DFT results

Cd1 Mg1 Se1 Te1 (Cc), temp. 300 K by r2SCAN+rVV10 -> frequency below which heat is carried (50%) 25 cm-1, frequency below which heat is carried (90%) 67 cm-1
BeCdSn2P4 (I-4) by r2SCAN meta-GGA (remark: signs depend on the cell's orientation) -> piezoelectric stress coefficient (e14) 0.01 C/m², piezoelectric stress coefficient (e15) 0.00 C/m², piezoelectric stress coefficient (e31) 0.02 C/m², piezoelectric stress coefficient (e36) 0.01 C/m²
As1 Ba1 (P6̄2m) by r2SCAN and r2SCAN+rVV10 -> electronic permittivity 7.30, ionic permittivity 5.57, refractive index 2.70, birefringence 0.451, reflectance below the gap 0.211, electronic polarisability 11.6 Å³ per formula unit
Th(HSO4)2(SO4) (P-1) by HSE06 hybrid DFT -> electronic permittivity 2.59, refractive index 1.61, birefringence 0.056, reflectance below the gap 0.054, electronic polarisability 18.8 Å³ per formula unit